Simulation summary

1. α-quartz SiO2 (P3221, no. 154), complex of B substituting for Si and Zr substituting for Si, q = -1: r²SCAN Bader charge of one O atom 3.2 Å from the defect center -1.47 e, Bader charge of one Si atom 3.2 Å from the defect center 3.22 e, Bader charge of one Si atom 3.5 Å from the defect center 3.22 e, Bader charge of one Si atom 3.7 Å from the defect center 3.22 e, Bader charge of one Si atom 3.8 Å from the defect center 3.22 e, Bader charge of one Si atom 4.1 Å from the defect center 3.22 e
2. baddeleyite (ZrO2), Ti substituting for Zr, charge 0, atom: O with 1 Ti at 1.88 Å and 2 Zr at 2.14 to 2.21 Å, 1.9 Å from the defect: r²SCAN net Bader charge on O in the ground state -1.22 e, Δq_Bader(O) relative to the pristine bulk 0.08 e
3. monoclinic HfO2 (P21/c, no. 14), complex of Y substituting for Hf and an interstitial H atom, q = 0: r²SCAN Bader charge of one O atom 3.0 Å from the defect center -1.36 e, Bader charge of one O atom 3.1 Å from the defect center -1.36 e, Bader charge of one Hf atom 3.1 Å from the defect center 2.63 e, Bader charge of one O atom 3.2 Å from the defect center -1.32 e, Bader charge of one O atom 3.3 Å from the defect center -1.36 e, Bader charge of one O atom 3.5 Å from the defect center -1.36 e
4. hydroxylated α-Al2O3(0001) (15.3 bridging OH/nm²), surface O atom (bonded to H and 2 Al, and to Al of the adsorbate; donating 2 H bonds to O; 0.1 Å above the adsorbate-free surface's top heavy atom) beside the adsorbed product of the step O-AlMe2* + O3 → O-AlMe(OOOMe)* (earlier: AlMe3 monomer binds at O-H and loses Me as CH4), adsorption density 0.73 nm⁻²: r²SCAN on r²SCAN+rVV10 geometries (remark: the product may have lower forms) O Bader charge (ground state) -1.55 e, Bader charge of O with the core hole (hole charge included) -0.98 e